DFT results

Task: estimate the r²SCAN result for the (01-1) surface of In2O(PO4) (P-1) (terminated by O over O and In).
Answer: surface relaxation Δz of the outer O atoms (relative to the slab center, outward positive) 0.01 angstrom

Task: estimate the r²SCAN result for the (110) surface of antiperovskite Fe3PdN (terminated by half a layer of Fe over FePdN).
Answer: surface relaxation Δz of the outer Fe atoms (relative to the slab center, outward positive) -0.20 angstrom